Calculated properties

Calculations on Si substituting for Co at the Σ5 (310)[001] symmetric tilt grain boundary in fluorite CoSi2 (solute coverage 1.12 atoms/nm²) with DFT-r2SCAN (remark: a lower structure may exist) yield a minimum Si-Co distance of 2.35 Å, a nearest-neighbor Si-Si distance (shortest) of 2.39 Å, a net Bader charge of the Si solute atom of 0.24 e and a grain boundary expansion relative to the clean boundary, measured along the boundary normal of 0.02 Å.